First-principles data

HSE06 run on rhombohedral Au4InBi intermetallic (R3), -4.5% equibiaxial strain in (0001) finished: calculated band gap = 0.00 eV
GGA-PBE run on monoclinic ordered GeS0.5Te0.5 (Cm), +2% equibiaxial strain in (001) finished: calculated band gap = 0.41 eV
HSE06@PBE run on trigonal ordered W0.75Mo0.25S0.5Se1.5 (P3m1), -0.8% equibiaxial strain in (0001) finished: calculated band gap = 1.00 eV
HSE06@PBE run on CdHgS2 (R3m) finished: calculated band gap = 1.03 eV